DFT results

Zr2BS MAX phase / r²SCAN / atomic volume 16.5 Å³/atom
Pb2SmAl3O8 in Pn-3m / r²SCAN / lead 6s occupation number per atom 1.8 / VBM-referenced center of mass of the occupied Pb 6s partial DOS -5.40 eV / lead 6p occupation number per atom 1.0 / VBM-referenced center of mass of the occupied Pb 6p partial DOS -2.25 eV / samarium 5d occupation number per atom 1.1 / VBM-referenced center of mass of the occupied Sm 5d partial DOS -2.33 eV
YPdAu2 in Pmmn / r²SCAN / Im ε_inter at ħω = 0.5 eV 23 / Im ε_inter at ħω = 0.75 eV 30 / Im ε_inter at ħω = 1 eV 26 / Im ε_inter at ħω = 1.25 eV 25 / Im ε_inter at ħω = 1.5 eV 21 / Im ε_inter at ħω = 2 eV 14
Ca2RuPdSn4 in Amm2 / r²SCAN / R(450 nm) 48 % / R(550 nm) 47 % / R(633 nm) 46 % / R(650 nm) 47 %
Cs2NaInBi2 in Ibam / r²SCAN+rVV10 / m_e* 0.12 mₑ
cubic SrSnO3 in Pm-3m / r²SCAN / shear modulus G 102 GPa / modulus of elasticity 254 GPa / Poisson ratio 0.25 / calculated density 6.31 g cm⁻³ / inverse volume compressibility 167 GPa / universal anisotropy 0.07; vs experiment: SrSnO3 (perovskite, Pnma): density 6.434 g/cm³ (from unit-cell volume)
CsCuAlF6 in Pnma / r²SCAN / ΔE to next VB (same spin) 0.00 eV
NbNi12Sb3 in P4/mmm / r²SCAN / formation enthalpy -0.13 eV atom⁻¹
SrRhGa3 in P6_3/mmc / r²SCAN / unscreened Drude plasma energy 4.54 eV / lowest unscreened intraband plasma energy over electric-field directions 3.72 eV / lowest plasmon frequency 12.79 eV / plasmonic FOM (−Re ε/Im ε) at 633 nm 0.46 / solar-weighted absorptance of an optically thick sample 41 % / luminous transmittance T_lum for a 10 nm thin film 35 %
Ca2Cu4Ga3Ge in P-4m2 / r²SCAN / Im ε_inter at ħω = 0.5 eV 83 / Im ε_inter at ħω = 0.75 eV 69 / Im ε_inter at ħω = 1 eV 33 / Im ε_inter at ħω = 1.25 eV 27 / Im ε_inter at ħω = 1.5 eV 26 / Im ε_inter at ħω = 2 eV 13
Y2Ni3RuGe4 in P-4m2 / r²SCAN / theoretical band gap 0.00 eV
TmV6Sn6 in P6/mmm / r²SCAN / shear modulus G 87.8 GPa / modulus of elasticity 215 GPa / Poisson ratio 0.22 / calculated density 8.29 g cm⁻³ / inverse volume compressibility 130 GPa / universal anisotropy 0.05
BaRhGa4 in Pmma / r²SCAN / elastic constant C11 108 GPa / elastic constant C12 53.3 GPa / elastic constant C13 33.0 GPa / elastic constant C22 106 GPa / elastic constant C23 37.5 GPa / elastic constant C33 77.1 GPa
SrZn4Sn3 in P4/mmm / r²SCAN / λ_dip (reflectance) 600 nm / reflectance at the local minimum of the reflection spectrum 53 %
Sr12Au6Al in Im-3 / r²SCAN / bulk modulus 22 GPa
LaWC2 in Pnma / r²SCAN / mean atoms-in-molecules (AIM) charge on La 1.62 e / mean atoms-in-molecules (AIM) charge on W 1.58 e / mean atoms-in-molecules (AIM) charge on C -1.60 e
cubic antiperovskite MgNi3C / r²SCAN / Im ε_inter at ħω = 3 eV 11 / Im ε_inter at ħω = 5 eV 4.7
RbBS2 in R-3c / r²SCAN+rVV10 / ratio of bulk modulus to shear modulus 3.70 / longitudinal acoustic velocity 3.22 km/s / transverse speed of sound 1.43 km/s / average sound speed v_avg 1.62 km/s / Debye temperature 161 K / minimum lattice thermal conductivity 0.38 W/(m K)
La6SnO12 in P-1 / r²SCAN / elastic constant C44 57.1 GPa / elastic constant C55 46.5 GPa / elastic constant C66 51.1 GPa / elastic constant C14 1.8 GPa / elastic constant C15 -8.6 GPa / elastic constant C16 3.6 GPa
CoNi4Pt in Imma / r²SCAN / atomic volume 11.5 Å³/atom
Ac(CN2)F in Cmcm / r²SCAN / minimum C–N interatomic distance 1.22 Å / minimum Ac–F interatomic distance 2.66 Å
IrPCl2 in P3m1 / r²SCAN+rVV10 / bulk modulus 45 GPa
AlGeI in Cmcm / HSE / theoretical min. direct gap 0.99 eV / theoretical band gap in the presence of spin-orbit coupling 0.97 eV / theoretical direct band gap with SOC 0.97 eV
Rb3Ce2YTe6 in C2/m / r²SCAN+rVV10 shifted to the HSE06 gap / RI (λ = 589 nm, ⊥ ab plane) 2.25 / refractive index along the b axis at 589 nm 2.41 / refractive index along the a axis at 589 nm 2.41